DFT results

[DFT-PBE] wurtzite InN (P63mc), neutral N vacancy, 36-atom cell: mean outward shift of the defect site's first shell of neighbours = -0.036 Å, largest shift of a host atom = 0.041 Å
[DFT-PBEsol] ZrTa4C5 (I4/m), N substituting for C (next to 4 Ta and 2 Zr), 1 in 15: substitution energy = -1.45 eV
[PBE+D3(BJ)] Bi₃Te₂Se (P3m1): lattice constant a = 4.360 Å, lattice constant c = 23.27 Å
[DFT-r2SCAN] anti-Ruddlesden–Popper Ca₄As₂O, Sn substitutional on As, 10% Sn: lattice constant a = 4.577 Å, lattice constant c = 15.45 Å, mean distance from the doped site to its 9 nearest neighbours = 3.249 Å, change in volume per atom = 1.600 %